First-principles data

## calcium ruthenium silver oxide Ca2RuAg3O6 [C2/m, No. 12], Hg_Ag (3-fold site), site fraction 1/9
DFT-HSE06 results
remark: not the ground state; doubtful: the k-mesh, or the interpolation on it, may be too coarse
calculated widest gap near the Fermi level: 0.808 eV
calculated gap between filled and empty levels: 0.164 eV

## silver chromium oxide Ag2Cr2O7 [P-1, No. 2], Pb_Ag (5-fold site), site fraction 1/8
r2SCAN+rVV10 results
substitution energy: -1.77 eV

## Sc-Au compound ScAu5 [C2/m, No. 12], (010) surface, 6.1 Å thick
MS1 results
work function: 4.57 eV

## Sb2OSTe [C2/m, No. 12]
r2SCAN+D3(BJ) results
volume: 24.7 Å³ per atom